{"compound": "Ge₃SiO₈", "space_group": "Cmmm", "method": "SevenNet-0 (machine-learned potential)", "volume [A^3/atom]": 9}
{"compound": "WSiC₂", "space_group": "R3m", "method": "PET-OMat-S (machine-learned potential)", "remark": "without LO-TO splitting", "highest Γ-point phonon frequency [cm^-1]": 760}
{"compound": "copper aluminum titanium oxide (CuAlTi₂O₆)", "space_group": "R3", "method": "WC", "remark": "doubtful", "hole effective mass (harmonic mean over directions) [m_e]": 4.243}
{"compound": "CsMnI3", "space_group": "P63/mmc", "system": "+2.4% shear strain between [1-100] and [0001]", "method": "PBE", "mean nearest-neighbour (NN) spacing [angstrom]": 3.162, "shortest Cs–neighbor distance in the first coordination shell [angstrom]": 4.183, "maximum first-shell Cs–neighbour separation r_max [angstrom]": 4.387}
{"compound": "ZrTiN2", "space_group": "P4/mmm", "system": "+0.5% uniaxial strain along [001]", "method": "PBE", "near-Fermi-level density of states (DOS, window half-width ≈ 0.2 eV) [states/eV per atom]": 0.433, "total energy per atom referenced to zero strain [meV atom⁻¹]": 0.336, "σ_uniaxial (tensile > 0) [GPa]": 2.261}
{"compound": "magnesium lanthanum yttrium oxide (MgLaYO₄)", "space_group": "I4mm", "system": "keeping the MgLaScO₄ lattice", "method": "r²SCAN", "hole effective mass (harmonic mean over directions) [m_e]": 2.221}
{"compound": "magnesium zinc oxide (MgZn₅O₆)", "space_group": "Cm", "system": "(001) biaxial strain, ε = -0.75%", "method": "PBE", "lattice parameter a [angstrom]": 11.90, "lattice parameter b [angstrom]": 3.269, "c lattice constant [angstrom]": 7.820, "density ρ [g/cm3]": 5.038, "mean nearest-neighbour (NN) spacing [angstrom]": 1.992, "shortest O–neighbor distance in the first coordination shell [angstrom]": 1.975}
{"compound": "tantalum niobium carbide (Ta₂NbC₃)", "space_group": "P6̄2c", "system": "keeping the Ta₂NbN₃ lattice", "method": "PBEsol", "calculated band-gap energy [eV]": 0.0}
{"compound": "lithium silver fluoride (Li₂AgF₃)", "space_group": "C2/m", "method": "RPBE+D3", "remark": "doubtful: it includes the strain energy of another functional's geometry", "energy difference ΔE with respect to the P3̄m1 phase [meV atom⁻¹]": 60.05}
{"compound": "Ga₂SbAs", "space_group": "P3m1", "method": "PET-OMat-S (machine-learned potential)", "volume [A^3/atom]": 27}
{"compound": "HgZnSTe", "space_group": "P3m1", "system": "(0001) biaxial strain, ε = +0.75%", "method": "revPBE", "volume [A^3/atom]": 30}
{"compound": "WPCl", "space_group": "P6̄m2", "method": "PBE+D3(BJ)", "volume [A^3/atom]": 17}
{"compound": "Na₅Cl₃I₂", "space_group": "C2/m", "system": "(001) biaxial strain, ε = +0.5%", "method": "HSE06@PBE", "calculated minimum direct band gap [eV]": 4.426}
{"compound": "hafnium titanium tin oxide (Hf₂TiSnO₈)", "space_group": "P4̄2m", "method": "PBE", "remark": "doubtful", "hole effective mass (harmonic mean over directions) [m_e]": 2.181}
{"compound": "L12 Pd3Sn", "space_group": "Pm-3m", "system": "on the lattice of Pd3Ga", "method": "LAK", "remark": "doubtful", "near-Fermi-level density of states (DOS, window half-width ≈ 0.2 eV) [states/eV per atom]": 0.194}
{"compound": "L10 PtZn", "system": "(001) biaxial strain, ε_∥ = +1%, ε_⊥ = 0", "method": "PBE", "remark": "without LO-TO splitting", "highest Γ-point phonon frequency [cm^-1]": 181}